| Crystal | Symmetry | System | Theory | Remark | γ_surf [J m-2] | experiment |
|---|---|---|---|---|---|---|
| anatase TiO2(213) | - | - | DFT (r2SCAN) | - | 0.89 | TiO2 (anatase, I41/amd): mean surface energy 0.74 J/m² (anhydrous surface) |
| YCo3B2 (yttrium cobalt boride) | P6/mmm | (10-12) surface | DFT (r2SCAN) | - | 2.50 | - |
| Rb3Sc8S12 | C2/m | (13-3) surface | DFT (r2SCAN) | - | 0.43 | - |
| Lu2C | P-3m1 | (0001) surface | DFT (r2SCAN) | - | 0.86 | - |
| Ag12Cu4TeBr15(310) | I-43m | - | DFT (r2SCAN) | - | 0.18 | - |
| A15 Nb3Ir(211) | - | - | DFT (r2SCAN) | - | 2.82 | - |
| Hf3Ir2CuInSb2(010) | Imm2 | - | DFT (PBEsol) | - | 1.75 | - |
| Ra2Pt | P-3m1 | (0001) surface | r2SCAN+rVV10 | - | 0.24 | - |
| AgCd3O4 | Pm-3m | (110) surface | DFT (r2SCAN) | - | 0.99 | - |
| CuAu-I ordered In0.5Ga0.5As(112) | P-4m2 | - | r2SCAN+rVV10 | - | 0.74 | - |
| RbScAl4CTeSe5 | Cm | (100) surface | r2SCAN+rVV10 | may be polar | 0.72 | - |
| Hf2C (hafnium carbide) | R-3m | (0001) surface | DFT (r2SCAN) | - | 1.85 | - |